DFT results

We ran r2SCAN meta-GGA on hydrogen in an interstitial position in monoclinic ZrO2 (P21/c) (charge -1, atom: Zr with 1 H at 2.00 Å and 7 O at 2.07 to 2.36 Å, 2.0 Å from the defect) and found that its ground-state partial charge on zirconium from Bader analysis is 2.58 e and its shift in the QTAIM atomic charge of Zr from its value in the defect-free crystal is -0.08 e.
We ran r2SCAN+rVV10 on a single Se atom adsorbed on a suspended 2H-WS2 monolayer (remark: not checked against measurements) and found that its binding energy of the free neutral atom to the sheet (positive if bound) is 1.36 eV.
When a carbon atom occupying an oxygen lattice site in monoclinic HfO2 (P21/c) (in its lowest form at each charge) is calculated with r2SCAN meta-GGA (remark: the supercell may bias an open shell's anisotropy; not checked against measurements), the minimum eigenvalue of the elastic dipole tensor P(q = +1), electron chemical potential at the VBM (positive for a defect that expands the host) is 0.0 eV, the P_2 (principal elastic dipole components ordered P_1 ≤ P_2 ≤ P_3, positive = expansive), q = +1, E_F = E_VBM is 3.0 eV and the largest principal elastic dipole component, q = +1, Fermi level referenced to and set at the VBM (positive sign for lattice dilation) is 9.8 eV.
When an O atom (neighbours Ga at 1.82 Å (which has 3 O), Ga at 1.88 Å (4 O), Zn at 2.03 Å (3 O); 2.59 Å from the defect) at an O vacancy (charge +1; the missing O was bonded to 2 Ga and 2 Zn; nearest metals Ga at 1.9 Å, Zn at 1.9 Å, Zn at 2.5 Å, Zn at 3.0 Å and Ga at 3.1 Å) in a-GaZnO (Ga:Zn = 1:1) is calculated with LAK on r2SCAN geometries (remark: a learned potential made the glass; this form is never the stable one in HSE06), the N_s↑ − N_s↓ in the atom's PAW sphere is 0.010 electrons and the p-projected spin density integrated over the atomic PAW sphere is 0.077 electrons.
When a C atom (bonded to 3 H and N; one of 8 alike) of intact adsorbed Hf(NMe2)4 on bare amorphous InGaZnO4 substrate (coverage 0.86 per nm²) is calculated with HSE06 ΔSCF on r2SCAN+rVV10 geometries (remark: not checked against measurements; one small patch, and a learned potential made the glass; partly dissociated, with a bond stretched by over 18%), the C 1s core-level shift with respect to C bound to 3 H and N in gas-phase Hf(NMe2)4 is 0.55 eV.
We ran r2SCAN+rVV10 on KTaO3 in its perovskite form ((001) film at -3% biaxial strain, space group P4mm, pseudocubic axes a ≤ b) (remark: not checked against measurements; functionals give different space groups) and found that its mean polar displacement Δ_Ta along a is 0.000 Å, its polar displacement parallel to b averaged over tantalum sites is 0.000 Å and its polar displacement parallel to c averaged over tantalum sites is 0.189 Å.
We ran r2SCAN ΔSCF on an O atom (neighbours Zn at 1.87 Å (which has 3 O), In at 2.17 Å (6 O), In at 2.20 Å (5 O), In at 2.25 Å (5 O); 2.56 Å from the defect) at an O vacancy (charge +2; the missing O was bonded to 2 In, 1 Ga and 1 Zn; nearest metals In at 2.4 Å, In at 2.5 Å, Zn at 2.6 Å, Ga at 2.8 Å and Zn at 2.9 Å) in amorphous In-Ga-Zn oxide (In:Ga:Zn = 2:1:3) (remark: not checked against measurements; a learned potential made the glass; without the cell's charged background, about 0.2 eV higher per unit of positive charge) and found that its ΔBE(O 1s) relative to the O mean in the defect-free film is 0.81 eV.
We ran scalar-relativistic r2SCAN on a two-atom system of uncharged C and Au in free space (lowest electronic state found, classical scattering by the repulsive part of the potential, Au striking C at rest, by laboratory energy) (remark: not checked against measurements) and found that its nuclear stopping cross section per target atom at a projectile energy of 1740 eV is 507 eV Å², its nuclear stopping cross section per target atom at a projectile energy of 5220 eV is 934 eV Å², its nuclear stopping cross section per target atom at a projectile energy of 17399 eV is 1580 eV Å² and its nuclear stopping cross section per target atom at a projectile energy of 52197 eV is 2210 eV Å².
When HCl adsorbed on amorphous SiO2 with 2.1 OSiMe3 and 2.1 OH per nm² (coverage 0.69 per nm², intact) is calculated with r2SCAN+rVV10 (remark: one small patch, and a learned potential made the glass; the surface is metastable, as it has a lower form), the deformation energy of the substrate is 0.05 eV, the adsorbate contribution to the deformation energy is 0.01 eV, the interaction energy of the strained adsorbate and surface in the distortion/interaction analysis is -0.47 eV, the E_ads,nl (nonlocal dispersion part of the adsorption energy) is -0.15 eV, the zero-point energy change upon adsorption (ΔZPE) is 0.05 eV and the harmonic wavenumber of the highest-frequency adsorbate mode is 2539 cm⁻¹.
When the elementary step CH3CHCH* + * → CH3CCH* + H* on CoSi2(111) with Si termination is calculated with RPBE//rev-vdW-DF2, the activation energy from the adsorbed reactant is 1.04 eV.
When the surface reaction cyclo[CH(O)CH2CH2CHCHCH2CH2CH](ads) → cyclo[CCH2CH2CHCH(O)CH2CH2CH](ads) + H(ads) on Ir(211) is calculated with optB88-vdW//rev-vdW-DF2 (remark: the same calculation in rev-vdW-DF2 missed its lab check), the activation energy from the adsorbed reactant is 0.17 eV.
We ran ωB97X-D3(BJ) on gaseous CuCp(PF3) (name: (cyclopentadienyl)(trifluorophosphine)copper) and found that its center–ligand internuclear distance R(Cu–C) is 2.185 Å, its Cu-P internuclear distance is 2.073 Å and its Cg–Cu–P angle (Cg = Cp ring centroid) is 179 degrees.
We ran RPBE on r2SCAN geometries on amorphous TaN with one added Ir atom (relaxed from the largest voids, mean over sites) (remark: the same calculation in r2SCAN missed its lab check; a learned potential made the glass; other atoms move most in some hops; the glass settled further at some sites; single hops understate the barrier to diffusion) and found that its lowest single-hop migration barrier is 1.63 eV and its E_sol at the TS of the minimum-barrier hop (vs. bulk Ir) is 2.40 eV.
When an O atom (bonded to 3 Ga; 3.47 Å from the defect) at interstitial H (charge -1; as a hydroxyl; nearest metals Ga at 2.4 Å, Ga at 2.4 Å, Zn at 2.9 Å, Ga at 2.9 Å and Ga at 3.3 Å) in amorphous Ga-Zn oxide (Ga:Zn = 5:1) is calculated with LAK on r2SCAN geometries (remark: such values missed their lab check; a learned potential made the glass; metals trap two of the electrons, and in HSE06 such forms are almost never as stable as charge +1), the nuclear quadrupole coupling constant C_Q of ¹⁷O is 5.75 MHz.
When a two-atom system of uncharged C and Nb in free space (lowest electronic state found, positive if the Nb end is positive) is calculated with scalar-relativistic r2SCAN, the dipole moment at a separation of 1.5 Å is 5.40 D.
We ran r2SCAN meta-GGA on an O atom (neighbours Zn at 1.98 Å (which has 4 O), Zn at 2.03 Å (5 O), In at 2.21 Å (6 O), In at 2.30 Å (5 O); 2.4 Å from the defect) at interstitial H (charge 0; as H on metal; nearest metals Zn at 1.7 Å, In at 2.3 Å, Zn at 2.4 Å, Zn at 2.6 Å and In at 3.2 Å) in a-InZnO (In:Zn = 2:1) (remark: a learned potential made the glass; the structure isn't a minimum in HSE06; this form is never the stable one in HSE06) and found that its N_s↑ − N_s↓ in the atom's PAW sphere is 0.003 electrons and its p-projected spin density integrated over the atomic PAW sphere is 0.080 electrons.
We ran ωB97M-V//ωB97X-D3(BJ) on the gas-phase dissociative ionization e⁻ + Cu(acac)(SMe2) → Cu(acac) + Me2S⁺ + 2 e⁻ (acac: acetylacetonato) (remark: not checked against measurements) and found that its reaction threshold energy from thermochemistry at 0 K is 9.82 eV.
We ran HSE06 (partly with r2SCAN force constants) + T-matrix and Boltzmann transport on F on P's site in zinc-blende GaP (F-43m) (charge +2, F relaxed off the site, no free-carrier scattering, 1e20 defects/cm³, 300 K, relaxation-time approximation) (remark: the same calculation in r2SCAN missed its lab check on dopants that give free carriers; the defect's scattering is probably a little low) and found that its phonon frequency at 50% cumulative lattice thermal conductivity is 1.2 THz and its phonon MFP at 50% thermal conductivity accumulation is 530 nm.
We ran LDA on r2SCAN+rVV10 geometries on an isolated slab with 8 metal-atom layers built from bulk P42/nmc Hf0.5Zr0.5O2 in the (112) orientation (indexed on a 3.6 × 3.6 × 5.2 Å cell, Hf and Zr in alternate planes, with 3 HF taken up on each face per 37 Å² cell) (remark: not checked against measurements; it may have no barrier to the lower form; sensitive to the arrangement of H; only metastable) and found that its absolute vacuum-level difference between the two surfaces is 0.00 eV.
We ran r2SCAN meta-GGA on an O atom (bonded to 1 In, 1 Ga and 2 Zn at 1.87 to 2.23 Å) in a-InGaZnO (In:Ga:Zn = 1:1:4) (defect-free, quenched sample 3) (remark: such values missed their lab check; a learned potential made the glass) and found that its nuclear quadrupole coupling constant C_Q of ¹⁷O is 2.67 MHz and its quadrupole asymmetry parameter η is 0.80.
When interstitial Co in a-SiCN:H with 39 at.% H (charge +3, Fermi level at mid-gap, mean over cells' lowest sites) is calculated with r2SCAN meta-GGA (remark: not checked against measurements; the glass is a bond-switching model; charge or spin leaves the guest in some cells; the glass settled further in some cells), the E_sol vs. bulk Co is 7.42 eV and the solution energy with a gas-phase Co atom as reference is 2.80 eV.
We ran CCSD(T)//ωB97X-D3(BJ) on electron-impact cracking of GaCl2(AsH3) gas to GaCl2⁺ + AsH3 + 2e⁻ (remark: not checked against measurements) and found that its reaction threshold energy from thermochemistry at 0 K is 8.45 eV.
We ran HSE06 hybrid DFT on an Al atom (bonded to 4 As at 2.45 Å; 0.7 Å into the Al0.25Ga0.75As from the interface) in a stack of commensurately strained Al0.25Ga0.75As on (001) GaAs (remark: one small model of the interface; the alloy is an ordered stand-in) and found that its q_Al (IAO, ground state) is 0.31 e.
When C on Si's site next to a vacancy of Si in diamond cubic Si (Fd-3m) (charge +1, spin 1/2, about C3v symmetry, nucleus: Si with 1 C at 1.91 Å and 3 Si at 2.38 to 2.41 Å, 1.91 Å from the atom with the most spin, mean of 3 alike) is calculated with HSE06 hybrid DFT (remark: sensitive to the k-mesh; the isotropic part lacks core polarization), the isotropic HFCC of ²⁹Si is 34.1 MHz and the ²⁹Si anisotropic hyperfine parameter b (with A∥ = a + 2b) is 0.81 MHz.